First-principles data

Within hybrid DFT (HSE06), interstitial Rh in monoclinic HfO2 [P21/c] (in its lowest form at each charge) (remark: the supercell may bias an open shell's anisotropy; not checked against measurements) is found to have a lowest principal value of the elastic dipole (positive if it expands the crystal) (charge +2, Fermi level at the valence band top) of 3.4 eV, a middle principal value of the elastic dipole (positive if it expands the crystal) (charge +2, Fermi level at the valence band top) of 13.2 eV and a highest principal value of the elastic dipole (positive if it expands the crystal) (charge +2, Fermi level at the valence band top) of 18.3 eV.

Within DD-r2SCAN, arsenic in an interstitial position in disilicon dinitride oxide (Si$_{2}$N$_{2}$O) [Cmc2$_{1}$] (in the lowest-lying minimum on its diffusion path) (remark: a rival form or path lies close; not checked against measurements) is found to have a lowest principal value of the elastic dipole (positive if it expands the crystal) (charge +1, Fermi level at the valence band top) of -0.1 eV, a middle principal value of the elastic dipole (positive if it expands the crystal) (charge +1, Fermi level at the valence band top) of 5.4 eV and a highest principal value of the elastic dipole (positive if it expands the crystal) (charge +1, Fermi level at the valence band top) of 12.6 eV.